Calculated properties

Si-I, complex of substitutional boron and a native silicon interstitial, lowest-energy configuration for each charge state by HSE06 → lowest of the three principal elastic dipole components, charge -1, Fermi level pinned to the VBM (positive = lattice dilation) -6.9 eV, elastic dipole P<sub>mid</sub> (intermediate eigenvalue, positive for outward expansion of the crystal), charge -1, E<sub>F</sub> = VBM -6.6 eV, largest principal elastic dipole component, q = -1, Fermi level referenced to and set at the VBM (positive sign for lattice dilation) 15.5 eV
La_Hf in an MIM capacitor (monoclinic HfO<sub>2</sub>(010) dielectric, W(110) electrodes, 5.6 extra O/nm²), at interface 1, 2.7 Å from the electrode's outer plane, bonded to 6 O, 9.4×10¹³ per cm² by HSE06 (remark: one site in one model) → electrons donated by the defect to the electrode (Bader) -0.37, Bader charge of the La atom 2.07 e
amorphous 3:1:2 indium-gallium-zinc oxide, In atom (bonded to 5 O; 3.95 Å from the defect) at an O vacancy (charge +2; the missing O was bonded to 3 In and 1 Zn; nearest metals Zn at 1.9 Å, In at 2.3 Å, In at 2.4 Å, In at 2.6 Å and In at 3.4 Å) by r2SCAN (remark: such values missed their lab check, which had only other elements; a learned potential made the glass; includes a lasting rearrangement of the glass) → ¹¹⁵In quadrupole coupling C_Q (eQV_zz/h) -199 MHz, quadrupole asymmetry parameter η 0.34
gas-phase reaction TaCl5(NMe3) → TaCl5 + NMe3 by r2SCAN-D4//PBE0-D3(BJ) (remark: not checked against measurements) → bond dissociation enthalpy (BDE) at 298 K 89.1 kJ mol⁻¹
gaseous pentakis(dimethylamido)tantalum (Ta(NMe2)5), Ta atom (bonded to 5 N), isolated molecule by r2SCAN on r2SCAN+rVV10 geometries → net Bader charge of the tantalum atom in the ground state 2.55 e, Bader charge on Ta in the core-hole state, including the charge of the hole 2.25 e
polar orthorhombic (Pca21) Hf0.5Zr0.5O2, (111) film at +3% biaxial strain, one quasi-random Hf16Zr16O64 cell, uniform polarization reversal through the tetragonal structure by HSE06 on r2SCAN+rVV10 geometries (remark: the tetragonal structure is no minimum here, so the path may pass by others) → calculated band gap E<sub>g</sub> (at the transition state) 5.81 eV
YCu4Al8 in I4/mmm, r2SCAN structure by r2SCAN+SOC + Boltzmann transport with a constant mean free path (remark: the same calculation in r2SCAN missed its lab check) → Hall carrier density at 295 K from the absolute value of the average Hall coefficient 25.4 ×10²² cm⁻³, Hall mobility per nanometre of carrier mean free path (T = 295 K) 0.141 cm²/Vs
a-SiO<sub>2</sub> (4.1 OH/nm²), reaction O-H* + Ru(tmm)(CO)3 → O-Ru(CO)3(tmm·H)* (Ru(tmm)(CO)3 = tricarbonyl(trimethylenemethane)ruthenium) at a full inhibitor layer of 1,2,4-triazole (bound by triazole + OH* → C2H2N3* + H2O; 3.4 per nm²), A = 1.45 nm², P = 10 Pa by transition-state theory on ωB97M-V//r2SCAN+rVV10 (remark: not checked against measurements; an unconfirmed saddle; one patch of a glass that a learned potential made; the slab has a lower form; with estimated vibrations) → log10 of the forward rate constant from the adsorbed state (s⁻¹) at 250 °C -7.9
near-interface O vacancy in Si<sub>4</sub>O<sub>5</sub>N<sub>2</sub>/Si(001), 0.3 Å into the amorphous Si4O5N2 from interface 1, total charge +1, reaction: Si-H-Si → Si-Si + H on a nearby anion by r2SCAN (remark: one path at one site in one model; an end point may not be fully relaxed; more than one step, with one saddle converged; the path dips below its start; not checked against measurements) → forward activation energy 1.68 eV
alpha-Al<sub>2</sub>O<sub>3</sub>, complex of carbon at the aluminum position and an interstitial hydrogen atom, charge +1, spin 1/2, about C1 symmetry, nucleus: O with 4 Al at 1.84 to 1.97 Å, 2.55 Å from the atom with the most spin by DD-PBE0 on HSE06 geometries (remark: this charge is never the stable one) → Fermi contact hyperfine coupling a<sub>iso</sub> of ¹⁷O -8.76 MHz, ¹⁷O anisotropic hfi parameter (A∥ − a)/2 -3.17 MHz, ¹⁷O nuclear quadrupole coupling e²Qq/h 2.53 MHz, integrated spin magnetization in the atom's Voronoi volume 0.019 electrons
β-SiC, calcium at the silicon position by DD-RSH-CAM (remark: a charge may not be stable) → emission FWHM at room temperature for hole capture in charge state -1 0.42 eV
OsAl in Pm-3m, randomly placed Al vacancies, 6.1 per 100 lattice sites, or 12% of the Al sites by PBEsol → N(E<sub>F</sub>) 0.70 states/(eV atom)